Compound	Symmetry	Case	Functional	Result
tetragonal zircon BiO4V	I4_1/amd, #141	Gd on the Bi site (Gd_Bi), 1/6 substitution	DFT (r2SCAN)	total spin magnetic moment of the cell 7.001 μ_B; maximum spin magnetic moment on a single atom 6.752 μ_B
Rb4Se4Th	P-1, #2	-	hybrid DFT (HSE06)	cell length a 4.580 Å; b-axis lattice constant 8.442 Å; c-axis length 10.33 Å; calculated density 4.028 g/cm3; ⟨dNN⟩ 3.108 Å; average distance d_avg from Rb to the 4 nearest atoms 3.377 Å
stannite CdCu2SiTe4	I-42m, #121	-	DFT (PBEsol)	volume 27.3 Å^3/atom
MgIr2Sn2	-	(10-10) film, about 12 Å thick (on the ordered crystal's own axes), with Ru for the outermost Ir	DFT (PBEsol)	electronic density of states near the Fermi level (within about 0.2 eV) 0.573 states/eV per atom